CsKSr2STe2 in Cm was studied in PET-MAD-S 1.6 (machine-learned potential) (remark: doubtful: the cell and its end members may not have kept one structure), where its energy relative to the composition-weighted average of Cs2Sr2STe2 and K2Sr2STe2 in their C2/m forms equals 15.52 meV atom⁻¹.